Simulation summary

According to LC-ωPBE-D3(BJ)/SMD//B3LYP-D4, OH⁻(aq) cleavage of the Si-O linkage in SiF₃-OAl(OH)₃⁻, a cluster representing Al silicate (3 additional explicit water molecules, 1 M etchant, associative mechanism) (remark: this method missed its lab check; in ωB97M-V/SMD it lies below a neighboring minimum, so is no barrier from that side; continuum solvation is poor at so high a charge; includes the metal's uptake of water; the metal may hold too few waters; forms with a further bridge, which can be much lower, were left out) has a first transition-state free energy referenced to the reactants at infinite separation (silicon–oxygen bond formation, 25 °C) of 43.3 kJ mol⁻¹, a Gibbs energy ΔG at 25 °C of transition state 2 (2 hydrogen transfers) referenced to infinitely separated reactants of 35.5 kJ mol⁻¹ and a Gibbs free energy of TS5 (H transfer) relative to the separated reactants at 25 °C of 8.2 kJ mol⁻¹.
At the harmonic transition-state theory on RPBE//rev-vdW-DF2 level, the reaction Si2Cl6* → SiCl2SiCl3* + Cl* on Si-terminated NiSi2(111) precovered with 7.8 Cl per nm² (1.15 nm² cell) (remark: the surface itself rearranges; the layer rearranges into a higher form than its reference, and a lower one may exist; the saddle is mainly another motion than the bond's breaking; may be too fast, as any rise to the separated fragments isn't counted) shows a log10 of the probability of reaction per impinging gas molecule at 300 °C, provided the layer does not block it of -46.5.
At the BEEF-vdW on rescaled rev-vdW-DF2 geometries level, one Ru atom filling a single Ni vacancy 1.4 Å beneath the Al-terminated (100) facet of NiAl (remark: the same calculation in rev-vdW-DF2 missed its lab check on pure metals; the clean slab may be magnetic) shows a substitution energy ΔE_sub (Ru source: solid Ru, Ni sink: bulk ferromagnetic Ni) of -0.29 eV.
According to r²SCAN, an O atom (bonded to 2 In and 2 Zn; to 1 In and 3 Zn without the defect; 3.07 Å from the defect) at interstitial H (charge -1; as a hydroxyl; nearest metals Zn at 2.5 Å, Zn at 2.7 Å, In at 2.7 Å, In at 3.0 Å and In at 3.0 Å) in a-In-Zn-O (cation ratio In:Zn = 2:1) (remark: not checked against measurements; a learned potential made the glass; the structure isn't a minimum in HSE06; it may ionize in a larger cell; metals trap two of the electrons, and in HSE06 such forms are almost never as stable as charge +1; includes a lasting rearrangement of the glass; without the cell's charged background, about 0.2 eV higher per unit of positive charge; with the core hole its sign may differ) has an initial-state chemical shift of the O 1s binding energy from its mean in the defect-free film of -0.10 eV and an initial-state contribution to the O 1s binding energy shift, referenced to the same atom with no defect present of -0.05 eV.
According to r2SCAN with HSE06 band edges, an interstitial Au atom in α-gallium oxide (at the chemical-potential limit giving the lowest formation energy, Δμ(Au) = 0 eV (elemental reference)) (remark: a lower state may be missing; an unsure finite-size correction; the guest may have taken a host atom's site; not checked against measurements) has a defect formation energy at the valence band maximum (q = +5) of -2.87 eV, a defect formation energy at the valence band maximum (q = +4) of -1.75 eV, a defect formation energy at the valence band maximum (q = +3) of -0.09 eV and a formation energy (EF = Eg/2) of 6.87 eV.
According to GGA-PBEsol, the band of the O-H stretch of weakly hydrogen-bonded OH bonded to three La (the higher in wavenumber of 2 such; 2 modes per cell) at the reacting site before the step O-H* + MoO2Cl2 → O-MoO2Cl* + HCl on hydroxylated (0001) face of La₂O₃ in the hexagonal phase with an areal density of 10.0 OH per nm² (1.2 nm² supercell) (remark: not checked against measurements; one of several forms of this termination; rough, from few k-points) has an IIR per cell (in-plane, x + y) of 460 km/mol.
At the r2SCAN ΔSCF level, an In atom (neighbours O at 2.08, 2.13, 2.20, 2.46 and 2.57 Å; H at 1.75 Å; nearest metal Ga at 3.02 Å; 1.75 Å from the defect) at an O vacancy holding two H (charge +2; as one H on metal and a hydroxyl; the missing O was bonded to 2 In and 1 Zn; nearest metals In at 1.8 Å, Zn at 2.5 Å, Zn at 2.7 Å, In at 2.8 Å and Zn at 3.2 Å) in amorphous multicomponent oxide with In, Ga and Zn cations in a mole ratio of 2:1:2 (remark: not checked against measurements; a learned potential made the glass; the structure isn't a minimum in HSE06; includes a lasting rearrangement of the glass; without the cell's charged background, about 0.2 eV higher per unit of positive charge) shows an EB(In 3d) − ⟨EB(In 3d, defect-free film)⟩ of 0.43 eV.
According to r2SCAN+rVV10, GaMe3 adsorbed on bare monoclinic ZrO2(001) (molecular adsorption, coverage 0.93 nm⁻²) (remark: not checked against measurements; the surface is metastable, as it has a lower form) has an E_ads (negative for stable adsorption) of -1.61 eV.
According to PBEsol on r2SCAN geometries, a Rh-on-C substitution in Ta₂C (tantalum hemicarbide) (space group P3̄m1, trigonal) (remark: not checked against measurements) has a solution energy of Rh relative to bulk Rh and diamond of 6.32 eV.
According to r²SCAN, an O atom (bonded to 1 Ga and 2 Zn; 3.10 Å from the defect) at an O vacancy holding two H (charge 0; as two H on metals; the missing O was bonded to 1 Ga and 3 Zn; nearest metals Ga at 1.8 Å, Zn at 2.0 Å, Zn at 2.7 Å, Zn at 2.8 Å and Zn at 3.1 Å) in a-Ga-Zn-O (cation ratio Ga:Zn = 1:5) (remark: not checked against measurements; a learned potential made the glass; with the core hole its sign may differ) has an initial-state chemical shift of the O 1s binding energy from its mean in the defect-free film of -0.28 eV and an initial-state contribution to the O 1s binding energy shift, referenced to the same atom with no defect present of 0.22 eV.
According to r²SCAN, an O atom (bonded to 1 Ga and 2 Zn; 3.09 Å from the defect) at an O vacancy (charge +2; the missing O was bonded to 2 Ga and 1 Zn; nearest metals Ga at 2.0 Å, Ga at 2.1 Å, Zn at 2.5 Å, Ga at 3.3 Å and Ga at 3.4 Å) in a-Ga-Zn-O (cation ratio Ga:Zn = 1:1) (remark: not checked against measurements; a learned potential made the glass; without the cell's charged background, about 0.2 eV higher per unit of positive charge; with the core hole its sign may differ) has an initial-state chemical shift of the O 1s binding energy from its mean in the defect-free film of -0.03 eV and an initial-state contribution to the O 1s binding energy shift, referenced to the same atom with no defect present of 0.32 eV.
At the r2SCAN+rVV10 level, a ferroelectric o-phase (Pca21) ZrO₂ (001) layer between two grounded Ti-terminated TiN (111) contacts (8 cation planes thick, rock-salt TiN strained to fit the film, abrupt single-domain model, polarization counted from cubic fluorite, with 1/2 F added for each outermost cation at its top interface, polarized toward the top interface, planes counted from the interface that the polarization points away from) (remark: not checked against measurements) shows an out-of-plane polar off-centering of cations relative to anions in cation plane 2 of 0.27 angstrom, an out-of-plane polar off-centering of cations relative to anions in cation plane 3 of 0.28 angstrom, an out-of-plane polar off-centering of cations relative to anions in cation plane 4 of 0.28 angstrom, an out-of-plane polar off-centering of cations relative to anions in cation plane 5 of 0.29 angstrom, an out-of-plane polar off-centering of cations relative to anions in cation plane 6 of 0.28 angstrom and an out-of-plane polar off-centering of cations relative to anions in cation plane 7 of 0.28 angstrom.
According to PBE0-D3(BJ)/SMD//B3LYP-D4, the cleavage of the Si-N bond in Si(NHSiH₃)₂(NH₂)-NH₂ (Si3N4 cluster model) by aqueous F⁻ in the presence of NH₄⁺ (3 additional explicit water molecules, 1 M preassociated etchant, associative pathway) (remark: this method missed its lab check; ωB97M-V's Si-N barriers are far below those from measured etch rates) has a ΔG‡ at 25 °C (maximum rise in G from the reactants or any prior minimum) of 45.8 kJ mol⁻¹ and a log10 k (Eyring, per bond, k in s⁻¹, 25 °C, 1 M preassociated etchant) of 4.8.
According to r²SCAN, InAs (F-43m) with Ca on 6.25% of the In sites (1.1×10²¹ cm⁻³) (periodic array of neutral dopants, at the undoped r2SCAN+rVV10 lattice, no spin-orbit coupling) (remark: the same calculation in HSE06 missed its lab check) has a blue shift of the absorption edge of 0.748 eV, an optical m* for p-type carriers of 0.661 m_e and an unscreened Drude plasma energy of 1.52 eV.
According to rev-vdW-DF2//r2SCAN+rVV10, the reaction Si-O-H* + InMe3 → Si-O-InMe2* + CH4 (next cycle's ligand exchange; following O-H* + SiCl4 → O-SiCl3* + HCl and then O-SiCl3* + H2O → O-SiCl2(OH)* + HCl and then O-SiCl2(OH)* + H2O → O-SiCl(OH)2* + HCl and then O-SiCl(OH)2* + H2O → O-Si(OH)3* + HCl; the grafted Si is bonded to one O of the surface) on (101)-oriented alpha-cristobalite SiO₂ with a silanol number of 4.9 OH/nm2 (all single silanols) (1.63 nm² surface cell) (remark: r2SCAN+rVV10 missed its lab check on barriers) has an E(TS) − E(adsorbed reactants) of 0.59 eV, a transition-state energy relative to the separated reactants of -0.16 eV, a reverse barrier from the adsorbed products of 1.44 eV and an effective activation barrier E_eff (maximum height of any state above any preceding state, desorption included) of 0.59 eV.
According to ωB97M-V//ωB97X-D3(BJ), gaseous ScCl(OtBu) (name: (tert-butoxo)chloroscandium) (remark: not checked against measurements) has an AIE of 6.19 eV.
At the LAK on r2SCAN geometries level, an O atom (bonded to 3 In; 3.63 Å from the defect) at an O vacancy (charge 0; the missing O was bonded to 3 In; nearest metals In at 1.8 Å, In at 1.9 Å, In at 2.2 Å, Zn at 3.4 Å and Zn at 3.5 Å) in a-In-Zn-O (cation ratio In:Zn = 5:1) (remark: such values missed their lab check; a learned potential made the glass; it may ionize in a larger cell; includes a lasting rearrangement of the glass) shows a nuclear quadrupole coupling constant C_Q of ¹⁷O of 3.01 MHz.
According to binary-encounter-Bethe (BEB) theory on G0W0 levels//ωB97X-D3(BJ), gaseous VH3 (name: vanadium trihydride) (remark: not checked against measurements) has an electron-impact total ionization cross section (TICS) at 10 eV of 0.000333 Å², an electron-impact total ionization cross section (TICS) at 12 eV of 0.355 Å², an electron-impact total ionization cross section (TICS) at 15 eV of 1.46 Å², an electron-impact total ionization cross section (TICS) at 20 eV of 2.93 Å², an electron-impact total ionization cross section (TICS) at 30 eV of 4.56 Å² and an electron-impact total ionization cross section (TICS) at 50 eV of 5.58 Å².
At the harmonic transition-state theory on rev-vdW-DF2 level, the reaction Ti(CH3CH(CH3)O)4* → Ti(CH3CH(CH3)O)3* + CH3CH(CH3)O* on Si-terminated C54-TiSi2(111) precovered with 8.8 Si per nm² (1.82 nm² cell) (remark: this method missed its lab check on clean surfaces' barriers; the search may have missed a lower arrangement of the layer; the path may rise further; only an estimate, as no saddle converged; may be too fast, as any rise to the separated fragments isn't counted) shows a log10(k1/s⁻¹), forward step, T = 200 °C of 8.3, a log10(k1/s⁻¹), forward step, T = 300 °C of 9.0, a log10(k1/s⁻¹), forward step, T = 400 °C of 9.5 and a log10 of the reaction probability per incident gas molecule at 300 °C of 0.0.
At the RPBE//rev-vdW-DF2 level, the reaction Ir(EtCp)(chd)* + O* → Ir(EtCp)* + cyclo[CH(O)CHCH2CH2CHCH]* on Ir(111) precovered with 5.0 O per nm² (1.61 nm² cell, chd: 1,3-cyclohexadiene) (remark: an adsorbed state may be short-lived; the barrier may be too high, as the path starts above the reactants' lowest state; a lower path, on which other bonds change too, may exist; the barrier may be too low, as DFT didn't follow the whole path; the path may rise further; only an estimate, as no saddle converged) shows an activation energy Ea (reference: reactants adsorbed separately) of 3.12 eV.
According to RPBE on r2SCAN geometries, amorphous Ru₅₀Zr₅₀ with one added V atom (atom relaxed after insertion at the largest voids, unweighted mean over sites) (remark: not checked against measurements; a learned potential made the glass) has a solution energy with respect to elemental bulk V of 0.22 eV.
At the HSE level, a C-on-Al substitution in α-alumina (spin state with total moment 1 μB for defect charge 0 and 0 μB for defect charge -1) (remark: it has rearranged away from the named sites; such values missed their lab check) shows a lattice relaxation energy in charge state 0, starting from the relaxed structure of charge state -1 of 2.72 eV, an electron–phonon coupling strength (Huang–Rhys factor) in charge state 0, from the geometry of charge state -1 of 48, an effective harmonic phonon energy of the q = 0 potential energy curve in the 0/-1 configuration coordinate diagram of 52 meV, a lattice relaxation energy in charge state -1, starting from the relaxed structure of charge state 0 of 2.65 eV, an electron–phonon coupling strength (Huang–Rhys factor) in charge state -1, from the geometry of charge state 0 of 36 and an effective harmonic phonon energy of the q = -1 potential energy curve in the 0/-1 configuration coordinate diagram of 70 meV.
At the r2SCAN+rVV10 level, rocksalt-structured AlN with 4.17% of its cation sites taken by In and 4.17% by Lu (unstressed, disorder represented by a single Al₄₄In₂Lu₂N₄₈ quasirandom cell) (remark: not checked against measurements) shows a lattice constant a of 4.106 angstrom.
At the ωB97X-D3(BJ) level, a ligand-exchange intermediate for Ta(CH₃O)₅(g) + Al(CH₃)₃(g) → Ta(CH₃O)₄(CH₃)(g) + Al(CH₃O)(CH₃)₂(g) (singlet state, after bond formation but before bond cleavage) shows an entropy minus the summed entropies of the isolated reactants, all at 1 bar and 298 K of -211.7 J/(mol K) and a Hirshfeld fragment charge (first reactant) of 0.13 e.
According to HSE, a Ga-on-Si substitution complexed with a Be-on-Si substitution in 4H-silicon carbide (space group P6₃mc, hexagonal) (4H polytype, charge 0, spin 1/2, on the hexagonal site of Si and the hexagonal site of Si, about C1 symmetry, nucleus: Ga with 4 C at 1.97 to 2.09 Å, part of the defect, 3.57 Å from the atom with the most spin) (remark: not fully relaxed; probably depends on the cell's size; the isotropic part lacks core polarization) has an isotropic hf interaction constant a of ⁶⁹Ga of -36.4 MHz and a Ga-69 dipolar hyperfine constant A_dip (A∥ = A_iso + 2A_dip) of 5.40 MHz.
According to r2SCAN+rVV10, free-standing SnO₂ in the rutile structure (P42/mnm, (110) slab, thickness = 6 cation layers) (2×1 cell, bare faces, 2 gallium in place of tin and 1 oxygen vacancy per 43 Å² cell, dopants in the first cation layer from the surface) (remark: not checked against measurements; the k-mesh can miss a band edge) has an ionization energy (IE) on the side nearer the dopant atoms of 7.85 eV, an ionization energy at the surface far from the dopants of 7.76 eV, an electron affinity of the surface near the dopants of 6.50 eV, an EA (far face) of 6.41 eV and a calculated bandgap energy (counting any surface states) of 1.35 eV.
At the ωB97M-V//r2SCAN+rVV10 with a CCSD(T) cluster correction level, the reaction GeH2(g) + Cl* → GeH2Cl* (insertion in a surface bond) at a surface Sn atom next to Ge on Cl/Ge(001)-(2×1) (surface cell area 2.56 nm²) (remark: not checked against measurements) shows an adsorption energy before reaction (negative if bound) of -1.23 eV and a reaction energy relative to the separated reactants of -2.22 eV.
At the r²SCAN level, a Ga atom (neighbours O at 1.87, 1.89, 1.93, 1.99 and 2.01 Å; nearest metal Zn at 2.80 Å; 3.84 Å from the defect) at an O vacancy holding one H (charge 0; as H on metal; the missing O was bonded to 2 Ga and 1 Zn; nearest metals Ga at 1.7 Å, Zn at 2.0 Å, Ga at 2.3 Å, Zn at 3.2 Å and Ga at 3.3 Å) in amorphous multicomponent oxide with In, Ga and Zn cations in a mole ratio of 1:3:6 (remark: a learned potential made the glass; this form is never the stable one in HSE06) shows a spin-up minus spin-down s-electron count in the atomic PAW sphere of 0.004 electrons, a p spin population ρp inside the atom's PAW sphere of 0.004 electrons and a d-orbital spin population in the atom's PAW sphere of 0.001 electrons.
At the r2SCAN+rVV10 level, a surface Ta atom (bonded to 5 N, and to Cl of the adsorbate; 0.7 Å below the adsorbate-free surface's top heavy atom; one of 2 alike) beside intact adsorbed TaCl5 on structurally distorted (100)-oriented cubic TaN with a bare surface (coverage 0.65 × 10¹⁴ cm⁻²) (remark: the thin slab distorts; the surface is metastable, as it has a lower form) shows a Ta-N bond length (min) of 2.15 angstrom, a maximum Ta–N bond length of 2.30 angstrom and a bond length between surface Ta and adsorbate Cl of 2.48 angstrom.
At the DD-RSH-CAM level, Hf on Mg's site in MgZnSe2 (space group P-4m2) (an ordered alloy) shows a minimum Hf–Se interatomic distance in charge state -1 of 2.59 angstrom and a hafnium displacement from the lattice site in the -1 charge state of 0.44 angstrom.
According to RPBE//rev-vdW-DF2, adsorbed Ru(CO)₅ on Al/Ru-terminated RuAl(110) (remark: the same calculation in rev-vdW-DF2 missed its lab check; a pose with a barely broken bond is lower; some starts fell apart, so it may be short-lived) has an adsorption energy (negative values indicate binding) of -2.15 eV and a reaction energy to form it from solid ruthenium and gaseous CH₄, H₂O and H₂ of 8.26 eV.
According to PBEsol on r2SCAN+rVV10 geometries, Sr₄Ti₃O₁₀ in the Ruddlesden-Popper structure with 1 substitutional Pb on the Sr sublattice per 2-formula-unit cell (σ = 0, P1, ideal-RP-cell axes, a ≤ b) (remark: not checked against measurements) has an average strontium Born charge along a of 2.50 e, an avg. Sr Born effective charge (BEC, bb component) of 2.51 e, a mean Sr Born charge Z* parallel to the c axis of 2.62 e, an average lead Born charge along a of 3.33 e, an avg. Pb Born effective charge (BEC, bb component) of 3.27 e and a mean Pb Born charge Z* parallel to the c axis of 4.08 e.